First-principles data

crystal, space group, system, method, remark, surface energy [J/m2]
KCaAs, P4/nmm, "(100)-oriented surface, 7.6-Å-thick slab", PBEsol, -, 0.54
B-Ta2O5, -, "(110)-oriented surface, 9.1-Å-thick slab", HSEsol, doubtful: it includes the strain energy of another functional's geometry, 1.14
Hf4RhPd, Cmmm, "(100)-oriented surface, 9.2-Å-thick slab", LDA, doubtful: it includes the strain energy of another functional's geometry, 2.24
MgPd3Au3, P63/m, "(10-10)-oriented surface, 12.8-Å-thick slab", r2SCAN+D3(BJ)-ATM, -, 1.52
LaRhPdSi2, I-4m2, "(100) surface, 4.1 Å film", HSE06, doubtful: it includes the strain energy of another functional's geometry, 1.45
Y2Pd4Sn, R-3m, "(10-11) surface, 7.7 Å film", PET-OMat-S (machine-learned potential), -, 1.09
NbCo2Cu, Fm-3m, "(110)-oriented surface, 4.1-Å-thick slab", PET-OMat-S (machine-learned potential), -, 2.09
ordered Hg0.5Zn0.5Se, Pna21, "(100)-oriented surface, 14.3-Å-thick slab", BLYP+D3, doubtful: it includes the strain energy of another functional's geometry, 0.50
CsBr3, R-3m, "(11-20) surface, 16.0 Å film", PBEsol, -, 0.08
Mg3IrCu2, P-3m1, "(10-10)-oriented surface, 3.8-Å-thick slab", rev-vdW-DF2, doubtful: it includes the strain energy of another functional's geometry, 1.21
ZrNb2Mo2, Cmcm, "(001)-oriented surface, 4.7-Å-thick slab", PET-MAD-S 1.6 (machine-learned potential), -, 2.26
Pt5PdCu4, P4/mmm, "(110) surface, 5.8 Å film", r2SCAN, -, 2.01